Relaxed structures from a DFT study of RuCp2 adsorbed on hydroxylated monoclinic ZrO2(-111), with 4.5 bridging OH per nm²

They can include metastable forms and reference structures, such as a clean host or a free molecule. Learned potentials proposed many of the starting structures, and made any amorphous part.

A slab (C10H22O78RuZr36), relaxed in r2SCAN+rVV10 with the first 45 atoms held:
147
Lattice="11.9703 0 0 -4.9808 11.1149 0 0 0 31" pbc="T T F"
H 0.136 2.003 5.001
H 6.455 5.707 5.001
H 0.808 9.414 5
H 7.439 2.711 5.131
H 1.79 6.416 5.131
H -3.862 10.115 5.135
O -0.314 2.757 5.399
O 6.005 6.461 5.4
O 0.357 10.167 5.4
O 7.946 3.331 5.665
O 2.297 7.037 5.664
O -3.355 10.739 5.665
O 10.665 0.424 6.316
O 5.014 4.129 6.315
O -0.636 7.834 6.316
O 4.149 0.677 6.63
O 8.146 0.699 6.563
Zr 9.684 2.355 6.648
O -1.501 4.382 6.631
O 2.496 4.404 6.561
Zr 4.033 6.059 6.648
O -3.155 8.109 6.562
O 4.819 8.087 6.63
Zr -1.617 9.764 6.647
Zr 3.741 2.632 7.046
Zr -1.91 6.337 7.046
Zr 4.411 10.042 7.046
Zr 6.226 0.108 7.101
Zr 0.575 3.813 7.1
Zr 6.894 7.518 7.101
O 1.75 2.014 7.175
O 8.07 5.719 7.178
O 2.42 9.424 7.178
Zr 0.501 0.4 7.405
Zr 6.821 4.106 7.405
Zr 1.17 7.811 7.405
O 5.89 2.14 7.743
O 0.24 5.845 7.743
O 6.559 9.55 7.743
O -0.659 2.231 8.026
O 5.661 5.936 8.027
O 0.011 9.641 8.027
O 8.57 3.07 8.241
O 2.919 6.775 8.241
O -2.731 10.48 8.24
O 3.797 3.006 8.99
O -1.853 6.717 8.987
O 4.465 10.424 8.992
O 6.69 0.198 9.324
O 1.036 3.897 9.316
O 7.352 7.608 9.318
O 0.242 0.316 9.545
O 6.562 4.018 9.545
O 0.911 7.723 9.547
Zr 5.564 2.028 9.843
Zr -0.087 5.734 9.845
Zr 6.223 9.445 9.854
O 4.248 0.464 10.016
O -1.404 4.17 10.011
O 4.913 7.875 10.02
Zr -0.282 2.338 10.166
Zr 6.037 6.046 10.165
Zr 0.389 9.75 10.17
Zr 8.62 3.561 10.259
Zr 2.967 7.255 10.263
Zr -2.68 10.962 10.26
O 9.739 1.734 10.417
O 4.089 5.426 10.411
O -1.556 9.134 10.416
Zr 8.434 0.159 10.6
Zr 2.774 3.862 10.587
Zr -2.876 7.569 10.581
O 1.781 1.869 10.885
O 8.094 5.584 10.88
O 2.447 9.28 10.888
O 7.302 2.001 11.126
O 1.649 5.69 11.114
O -3.995 9.405 11.108
O 4.555 2.891 11.442
O -1.108 6.584 11.442
O 5.21 10.308 11.452
O -0.211 2.844 12.185
O 6.093 6.519 12.187
O 0.435 10.238 12.196
O 8.968 3.686 12.397
O 3.339 7.336 12.393
O -2.312 11.063 12.4
O 8.08 0.046 12.704
O 2.451 3.745 12.692
O -3.203 7.452 12.685
Zr 1.524 1.769 13.02
Zr 7.843 5.503 13.025
Zr 2.188 9.181 13.02
O 0.267 0.173 13.287
Zr 7.772 2.089 13.32
Zr 2.125 5.78 13.34
O 0.94 7.576 13.269
Zr -3.544 9.484 13.326
Zr 4.597 3.242 13.383
O 6.598 3.883 13.363
Zr -1.048 6.961 13.382
Zr 5.258 10.67 13.416
O 9.84 1.547 13.703
Zr -1.345 3.552 13.767
O 4.19 5.194 13.837
Zr 4.975 7.266 13.772
O -1.461 8.918 13.795
O 6.496 8.863 13.754
Zr -0.683 10.937 13.79
O 5.84 1.48 13.869
O 0.2 5.188 13.875
O 3.317 1.751 14.123
O -2.322 5.462 14.112
O 3.981 9.156 14.078
O 0.379 2.554 14.771
O 6.666 6.278 14.779
O 1.063 9.966 14.769
O 3.012 6.847 15.041
O -2.661 10.527 15.042
O 8.724 3.113 15.058
H 6.319 5.492 15.215
H 0.886 3.196 15.279
H 1.597 10.603 15.256
H 1.872 0.173 15.431
H 2.573 7.614 15.425
H 8.325 3.89 15.465
H 11.311 0.698 15.866
C 5.671 11.049 16.264
H 8.705 1.03 16.374
C 9.253 0.116 16.558
H 7.016 9.28 16.581
C 6.038 9.724 16.678
C 3.788 10.019 17.138
C 4.873 9.09 17.205
H 2.775 9.827 17.461
H 4.818 8.081 17.585
Ru 5.35 10.851 18.404
H 0.186 1.913 19.072
C -0.469 1.188 19.529
H 9.544 2.271 19.624
C 10.116 1.377 19.82
H -4.106 10.541 19.857
C 6.884 10.985 19.943
C 9.622 0.175 20.414
C 5.722 10.358 20.489
H 8.611 0.002 20.749
H 5.67 9.359 20.891
